At the optB86b-vdW level, GeSb₂Te₄ (R3m) shows a theoretical E_gap of 0.2 eV.
According to HSE06 hybrid DFT, Li₅CdO₃ (P2/c) has a theoretical E_g (direct) of 2.40 eV, a ρ_calc of 3.39 g/cm³ and an E_hull (compound itself excluded from the hull) of 37 meV/atom.
According to r2SCAN meta-GGA, SrSb (P6₃/mmc) has a net spin moment of 0.0 μB per atom.
At the r2SCAN+rVV10, from the Fermi surface level, KZrSe2 (P63/mmc) shows an average plasma frequency of 2.45 eV.
At the r2SCAN+rVV10 level, Cs₂BaF₄ (I4/mmm) shows a ρ_calc of 4.28 g/cm³, an E_hull (compound itself excluded from the hull) of 97 meV/atom and a cohesive energy of the solid of 4.43 eV per atom.
According to HSE06+D3, Zn₂BeH₂F₄ (C2) has a formation energy of -1.9 eV per atom.
At the r2SCAN+rVV10 level, Ag2IF·H2O (P21) (remark: without LO-TO splitting) shows a highest-frequency Γ mode without LO–TO splitting of 3227 cm^-1.
At the r2SCAN meta-GGA level, AgBr (P6₃/mmc) shows a high-frequency relative permittivity of 5.22, a frequency of the lowest-lying optical mode of -51 cm^-1 and a maximum zone-center phonon frequency with LO-TO splitting of 149 cm^-1. When AgBr (Fm-3m) is measured, the electronic permittivity is 4.6 (from n squared).